Computed values

Q: What does DFT (PBEsol) give for rhombohedral lithium bismuth sulfide (LiBiS₂) in R-3m (remark: without LO-TO splitting)?
A: The highest zone-center phonon frequency is 268 cm⁻¹.